Computed values

According to HSE06 on r2SCAN geometries, an O atom (bonded to 2 Ga and 1 Zn; 2.88 Å from the defect) at an O vacancy holding two H (charge 0; as two H on metals; the missing O was bonded to 1 In and 2 Ga; nearest metals In at 1.9 Å, Ga at 2.0 Å, Ga at 2.5 Å, Ga at 3.2 Å and Ga at 3.6 Å) in amorphous In-Ga-Zn oxide (In:Ga:Zn = 2:3:1) (remark: such values missed their lab check; a learned potential made the glass; includes a lasting rearrangement of the glass) has a ¹⁷O C_Q of 5.41 MHz.
According to ωB97M-V without VV10//ωB97X-D3(BJ), gaseous Mg(OH)(Me-amd) (name: (N,N'-dimethylacetamidinato)(hydroxo)magnesium) (remark: not checked against measurements) has an orientationally averaged static electronic polarizability of 13.5 Å^3.
At the HISS level, O-vacancy defect in a-In-Sn-Zn-O of metal composition In:Sn:Zn = 1:1:1 (atomic) (site-averaged) (remark: a learned potential made the glass; not checked against measurements; only 9 of 24 sites gave a value; in r2SCAN it would probably ionise first at most sites; a larger cell would probably lower r2SCAN's barrier at most sites) shows a lowest single-hop vacancy migration barrier, charge 0 of 1.86 eV.
According to r2SCAN on r2SCAN+rVV10 geometries, a polar o-phase (Pca21) ZrO₂ (111) film with 5 layers of metal ions and vacuum on both sides (bulk P along [001], HCl surface density of 1 per 46 Å² on each of the two faces) (remark: not checked against measurements; it may have no barrier to the lower form; sensitive to the arrangement of H; only metastable) has a vacuum-level shift on going from the negatively to the positively polarised face of -1.35 eV.
According to PBEsol on rescaled r2SCAN geometries, a free-standing 1.07 nm thick (100) film of Cu (Fm-3m) (6 atomic layers, with 7.8 N atoms/nm² adsorbed in an ordered layer on the top face, 300 K, current along [011]) (remark: not checked against measurements) has a width-normalized ballistic conductance of 9.39 G₀/nm, a ballistic conductance per unit area of 0.681 ×10¹⁵ S/m², a conductance per unit cross section relative to bulk in the ballistic limit of 0.575, a σ/σ_bulk (same constant τ) of 0.459 and a ballistic conductance relative to the clean film along the same crystal direction of 0.595.
According to ωB97M-V/C-PCM//B3LYP-D4 with no outer waters, the aqueous equilibrium [Pt(OH)4(H2O)2] + C2H2O4 ⇌ [Pt(C2O4)(OH)2(H2O)2] + 2 H2O (ligand, in any protonation state: oxalate) (remark: not checked against measurements, and ωB97M-V/SMD's mean absolute error on binding constants is 9.3 log units) has a logarithm of the equilibrium constant (log_10 K) at 25 °C of 12.6.
At the LAK on r2SCAN geometries level, an O atom (bonded to 3 Ga; 3.18 Å from the defect) at interstitial H (charge -1; as a hydroxyl; nearest metals Ga at 2.3 Å, Ga at 2.4 Å, Ga at 2.6 Å, Zn at 2.7 Å and Ga at 3.1 Å) in non-crystalline Ga-Zn oxide of metal composition Ga:Zn = 5:1 (remark: such values missed their lab check; a learned potential made the glass; metals trap two of the electrons) shows a ¹⁷O C_Q of 5.21 MHz.
According to LC-ωPBE-D3(BJ)/SMD//B3LYP-D4, splitting of Si(OSiH₃)₂(OH)–CH₃ (a cluster mimicking low-k organosilica) at the Si–C bond by NH₂O⁻ under aqueous conditions (3 added explicit waters, c(etchant) = 1 mol/L, along the associative path) (remark: this method missed its lab check; the change with temperature is unreliable; B3LYP-D4 and ωB97M-V disagree, so the saddle may be misplaced) has a base-10 logarithm of the per-bond Eyring rate in s⁻¹ at 80 °C and an etchant concentration of 1 mol L⁻¹ of -10.0.
At the RPBE//rev-vdW-DF2 level, TiCl₄ adsorbed on the Al-terminated Al₃Ti(110) surface pre-covered by 17.1 H nm⁻² (A = 1.4 nm²) (remark: the same calculation in rev-vdW-DF2 missed its lab check on clean surfaces; an adsorbed state may be short-lived; the search may have missed a lower arrangement of the layer) shows a surface binding energy of the adsorbate, E_b (negative if bound) of -0.10 eV.
At the r²SCAN level, Zn on Ti's site in Ti2AlC (P63/mmc) (remark: not checked against measurements) shows a solution energy of Zn relative to bulk Zn and bulk Ti of 3.16 eV.
According to binary-encounter-Bethe (BEB) theory on G0W0 levels//ωB97X-D3(BJ), gaseous Zr(NHtBu)(OMe)3 (name: (tert-butylamido)trimethoxozirconium) (remark: not checked against measurements) has a Maxwellian EII rate coefficient at kT_e = 2 eV of 9e-16 m³/s, a Maxwellian EII rate coefficient at kT_e = 3 eV of 7e-15 m³/s, a Maxwellian EII rate coefficient at kT_e = 5 eV of 4.5e-14 m³/s and a Maxwellian EII rate coefficient at kT_e = 10 eV of 2.3e-13 m³/s.
At the r2SCAN+rVV10//rev-vdW-DF2 level, the reaction Ni(CH3CH(CH2)NCHCHNCH(CH3)CH3)(iPr-dad)* → Ni(iPr-dad)* + CH3CH(CH2)NCHCHNCH(CH3)CH3* on Al-terminated NiAl(100) (iPr-dad: 1,4-diisopropyl-1,4-diazabutadiene) (remark: this method puts whole depositions too far uphill) shows a ΔE_r (each adsorbed species calculated separately) of -1.10 eV.